{"formula": "LaCuO3", "sg": "Ama2", "case": "Zr_La center, 1 out of 8", "xc": "DFT-PBEsol", "energy of substitution [eV]": -0.5}
{"formula": "Cd2Zn4S2TeSe3", "sg": "Cm", "xc": "DFT-PBEsol", "alloy formation enthalpy from the P3m1 parent compounds CdZn2STe2 and CdZn2SSe2 [meV atom⁻¹]": 4.756}
{"formula": "Bi2SbGaTe6", "case": "As_Te center (site 5 of 6) in a sheet, 1 out of 12", "xc": "DFT (r2SCAN)", "electron work function [eV]": 5.3}
{"formula": "In5AlSb6", "sg": "P-4m2", "case": "neutral Sb-on-In antisite (site 2 of 3), 24-atom cell, from the pure elements", "xc": "r2SCAN+SOC", "remark": "doubtful: it includes the strain energy of another functional's geometry", "formation energy E_f [eV]": 1.8}
{"formula": "tin(IV) sulfide (SnS2)", "sg": "I-42d", "case": "Al_Sn center, 1 out of 10", "xc": "DD-r2SCANH", "net magnetic moment of the simulation cell (spin only) [μB]": 1}
{"formula": "LaCrS3 (0 0 1) surface", "sg": "Pnma", "case": "13.0 Å thin film", "xc": "hybrid DFT (HSE06)", "magnetic moment [μ_B/atom]": 0.6}
{"formula": "vacancy-ordered double perovskite rubidium hexachlorohafnate", "case": "Ta_Hf center, 1 out of 4", "xc": "DFT (r2SCAN)", "theoretical largest spacing between adjacent energy levels near the Fermi level [eV]": 3.438, "theoretical occupied-unoccupied gap [eV]": 0.000}
{"formula": "Zr2MoO6", "sg": "C2/m", "xc": "hybrid DFT (HSE06)", "magnetic moment [μ_B/atom]": 0.2}
{"formula": "ε-tungsten semicarbide (11-20) surface", "case": "5.2 Å thin film", "xc": "HSEsol", "electron work function [eV]": 3.9, "observed": "W2C (phase not stated): work function = 4.58 eV (thermionic emission)"}
{"formula": "4H(b)-tantalum(IV) selenide", "case": "Hf_Ta center (site 2 of 2), 1 out of 12", "xc": "rev-vdW-DF2", "density of states within about 0.4 eV of the Fermi energy [states/eV per atom]": 0.576}
{"formula": "Hf3Zr2CN4", "sg": "R3m", "case": "V_Hf[0] center (site 2 of 3), supercell size: 30 atoms", "xc": "DFT-PBEsol", "density of states within about 0.4 eV of the Fermi energy [states/eV per atom]": 0.237}
{"formula": "wurtzite zinc(II) selenide", "sg": "P6_3mc", "xc": "DD-RSH-CAM", "theoretical largest spacing between adjacent energy levels near the Fermi level [eV]": 3.112, "theoretical occupied-unoccupied gap [eV]": 3.112, "observed": "band gap = 2.79 eV (hexagonal)"}
{"formula": "InGa3Al4Sb8", "sg": "C2", "xc": "PET-OMAD-S (machine-learned potential)", "polycrystalline shear wave velocity [km s⁻¹]": 2.350, "elastic Debye temperature θD [K]": 251.7}
{"formula": "Y4Co2NiGa", "sg": "Pmm2", "xc": "DFT (r2SCAN)", "E_form [eV/atom]": -0.3}
{"formula": "SnGe6S3Te4", "sg": "Cm", "case": "V_S[0] center (next to 3 Ge), supercell size: 28 atoms, reference: pure elements", "xc": "PET-OMAD-S (machine-learned potential)", "formation energy E_f [eV]": 1.8}
{"formula": "HfZrNb2S8", "sg": "C2/m", "case": "V_S[0] center (site 4 of 4), supercell size: 24 atoms", "xc": "r2SCAN+D3(BJ)", "average outward breathing displacement of the defect's nearest neighbours [Å]": 0.009, "max. displacement of host atoms [Å]": 0.086}
{"formula": "Sr2AgCu3As4", "sg": "C222", "case": "Au_Cu center (4-fold site), 1 out of 9", "xc": "r2SCAN+D3(BJ)", "energy of substitution [eV]": -0.1}
{"formula": "NbNi2Al3 (1 1 0) surface", "sg": "P4/mmm", "case": "4.0 Å thin film", "xc": "WC", "specific surface energy [J/m2]": 2.0}
{"formula": "MnCr2Se4", "sg": "Fd-3m", "xc": "MS0", "highest spin moment of any atom [μB]": 4.384}
{"formula": "Hf3RhPd2Al3", "sg": "P-62m", "xc": "r2SCAN+D3(BJ)-ATM", "E_form [eV/atom]": -0.8}
{"formula": "CdHg2S3 (1 0 0) surface", "sg": "Imm2", "case": "12.4 Å thin film", "xc": "hybrid DFT (HSE06)", "mean nearest-neighbour (NN) spacing [Å]": 2.497, "height difference between the highest and lowest nuclei in the film [Å]": 10.79, "shortest interatomic contact [Å]": 2.462}
{"formula": "Pb2GeSe3", "sg": "C2/m", "xc": "hybrid DFT (HSE06)", "theoretical electronic band gap [eV]": 0.4}
{"formula": "SnPSe3", "sg": "P2_1/c", "case": "S_Se center (site 2 of 3), 1 out of 24", "xc": "DFT (r2SCAN)", "energy of substitution [eV]": -0.2}
{"formula": "Pt2In3", "sg": "P-3m1", "xc": "MS0", "density of states within about 0.2 eV of the Fermi energy [states/eV per atom]": 0.204}